| compound | space group | system | functional | remark | result |
|---|---|---|---|---|---|
| neutral Ge atom interacting with a neutral Ir atom in vacuum | - | lowest electronic state found, relative to the separate atoms | scalar-relativistic CCSD(T) | not checked against measurements; lacks spin-orbit coupling, which matters here | V(r = 1.6 Å) 6.582 eV; V(r = 1.8 Å) -1.133 eV; V(r = 2 Å) -3.861 eV |
| bare TiN(100) surface | - | reaction MoCl5 → MoCl4* + Cl* at a full inhibitor layer of butanethiol (bound by BuSH → C4H9S* + ½ H2; 5.6 per nm²), 1.78 nm² cell | r2SCAN+rVV10 | other bonds change too; the inhibitors move aside, over an unknown barrier; the reference layer relaxed to a lower form | Bader charge on the reacting Ti atom in the transition state 1.93 e; Bader charge on the reacting Mo atom in the transition state 1.42 e; Bader charge on the reacting Cl atom in the transition state -0.65 e |
| gas-phase abstraction Rh(C2H4)2(acac) + OH → Rh(CH3C(O)CHC(CH2)O)(C2H4)2 + H2O | - | acac: acetylacetonate | transition-state theory with Eckart tunneling on ωB97M-V//ωB97X-D3(BJ) | not checked against measurements | log₁₀ reaction probability per collision (100 °C, high-pressure limit) -3.9; log₁₀ reaction probability per collision (200 °C, high-pressure limit) -3.8; log₁₀ reaction probability per collision (300 °C, high-pressure limit) -3.7; log₁₀ reaction probability per collision (400 °C, high-pressure limit) -3.6 |
| reaction IrCp(CO)2* → IrCp(CO)* + CO* on Si-terminated IrSi(011) (axes b < a < c) | - | - | RPBE//rev-vdW-DF2 | this method puts whole depositions too far uphill | reaction energy relative to isolated adsorbed species, without coadsorbate interactions -0.27 eV |
| the gas-phase dissociation OMCTS → C7H21O4Si4 (SMILES C[Si]1O[Si](C)(C)O[Si](C)(C)O[Si](C)(C)O1) + CH3 | - | parent molecule: octamethylcyclotetrasiloxane | B2GP-PLYP-D3(BJ)//ωB97X-D3(BJ) | not checked against measurements | BDE(0 K) 4.02 eV |
| O vacancy with added H and F near the a-SiO$_2$/a-InGaZnO$_4$ interface (model 2) | - | 5.7 Å into the amorphous SiO2 from interface 1 | HSE06 hybrid DFT | one site in one model; not checked against measurements | ΔE$_{pass}$ vs. gas-phase H$_2$ and F$_2$ molecules, negative if exothermic, E$_F$ at the mid-gap of a-InGaZnO$_4$ -4.22 eV; passivation reaction energy (negative if exothermic) from HF (Fermi level at mid-gap of amorphous InGaZnO4) -1.31 eV |
| amorphous InGaZnO4 | - | O atom (bonded to 1 In, 1 Ga and 2 Zn; 2.95 Å from the defect) at an O vacancy holding two H (charge 0; as two H on metals; the missing O was bonded to 1 In and 2 Ga; nearest metals Ga at 2.0 Å, Ga at 2.0 Å, In at 2.4 Å, Zn at 2.9 Å and Zn at 3.0 Å) | LAK on r2SCAN geometries | such values missed their lab check; a learned potential made the glass | nuclear quadrupole coupling constant C_Q of ¹⁷O -2.38 MHz |
| quartz (SiO$_2$) | P3$_2$21, No. 154 | fluorine in an interstitial position, charge 0, spin 1/2, about C1 symmetry, nucleus: Si with 4 O at 1.60 to 1.68 Å, 1.68 Å from the atom with the most spin | PBEsol on HSE06 geometries | - | net spin within the atom's Voronoi cell -0.004 electrons |
| Hf(NEtMe)4 adsorbed on hydroxylated monoclinic ZrO2(-111), with 4.5 bridging OH per nm² | - | coverage 0.75 per nm², intact | r2SCAN+rVV10 | at best metastable, as a reacted form is lower in r2SCAN+rVV10; a bond of the surface opens | shortest bond from adsorbate N to surface Zr 2.41 Å; shortest bond from adsorbate Hf to surface O 2.17 Å; maximum change in Hf–N bond length upon adsorption 0.321 Å; maximum change in C–N bond length upon adsorption 0.036 Å; maximum change in C–H bond length upon adsorption -0.020 Å |
| a-In–Ga–Zn–O with cation ratio In:Ga:Zn = 2:1:2 | - | O atom (neighbours Ga at 1.78 Å (which has 4 O), Ga at 1.91 Å (5 O), In at 2.15 Å (6 O)), defect-free, quenched sample 4, 1 eV broadening, energy scale calibrated to ZnO's measured peak | r2SCAN with a full core hole | not checked against measurements; a learned potential made the glass | O K-edge absorption cross section at the 1st of 3 peaks 1.01 Mb; X-ray absorption cross-section σ at the 2nd of 3 O K-edge peaks 0.90 Mb; oxygen K-edge X-ray absorption cross section at peak 3 of 3 0.70 Mb |
| Te-for-S substitution in a freestanding 1T-phase ZrS$_2$ monolayer | - | - | HSE06 hybrid DFT | a lower bound, as the guest's own compounds aren't counted; not checked against measurements | E$_{form}$ (neutral, Zr-rich, solid Te reservoir) -1.55 eV; E$_{form}$ (neutral, S-rich, solid Te reservoir) 1.10 eV |
| bare Ru(0001) | - | reaction InMe3 → InMe2* + Me* (dissociative adsorption), 1.01 nm² cell | r2SCAN+rVV10 | this method missed its lab check on barriers; no saddle was found | activation barrier relative to the start of the reaction pathway 0.00 eV |